formula, symmetry, system, functional, remark, result
BaTiSe3, Pm-3m, -, HSE06 hybrid DFT, -, mean density of states in a window of roughly ±0.2 eV centred on EF 0.137 states/eV per atom
tetragonal VBBiO, P4/nmm, -, DFT (PBEsol), -, mean density of states in a window of roughly ±0.2 eV centred on EF 0.460 states/eV per atom; DOS spin polarization near EF 34.93 %; max. atomic spin moment ms 1.628 μ_B
cubic Zr2Pt6B, Fm-3m, -, WC, -, mean density of states in a window of roughly ±0.2 eV centred on EF 1.117 states/eV per atom
rhombohedral Ni2Cu4Al, R3m, -, HSE06 hybrid DFT, -, mean density of states in a window of roughly ±0.2 eV centred on EF 0.271 states/eV per atom; max. atomic spin moment ms 1.095 μ_B
tetragonal Ti6Ga2C, I4/mmm, same cell size and shape as V6Ga2C, r2SCAN meta-GGA, -, mean density of states in a window of roughly ±0.2 eV centred on EF 0.881 states/eV per atom
cubic FeCo3, Pm-3m, same cell size and shape as TiCo3, PBEsol+SOC, -, mean density of states in a window of roughly ±0.2 eV centred on EF 1.071 states/eV per atom; max. atomic spin moment ms 2.600 μ_B; largest absolute orbital contribution to an atom's magnetic moment 0.083 μ_B
tetragonal ScRh5Sb, P4/mmm, same cell size and shape as ScPd5Sb, PBEsol+SOC, -, mean density of states in a window of roughly ±0.2 eV centred on EF 1.116 states/eV per atom
tetragonal U2O2Te, I4/mmm, -, DFT (PBEsol), doubtful, mean density of states in a window of roughly ±0.2 eV centred on EF 1.729 states/eV per atom; DOS spin polarization near EF 94.90 %
orthorhombic NbIr2Co, Amm2, -, vdW-DF2, -, mean density of states in a window of roughly ±0.2 eV centred on EF 0.620 states/eV per atom
tetragonal La3Au2, I4/mmm, -, DFT-LDA, -, mean density of states in a window of roughly ±0.2 eV centred on EF 0.946 states/eV per atom
rhombohedral NbMoS4, R3m, external pressure of 1.5 GPa, GFN1-xTB (tight binding), doubtful: it relaxed to a cell whose proportions differ from the given one's by over 8%, mean density of states in a window of roughly ±0.2 eV centred on EF 0.737 states/eV per atom
rutile RuO2, -, +1% (110) biaxial strain, DFT (PBEsol), -, mean density of states in a window of roughly ±0.2 eV centred on EF 0.597 states/eV per atom; E_strained − E_unstrained 4.204 meV per atom; mean in-plane stress σ∥ (positive = tensile) 6.707 GPa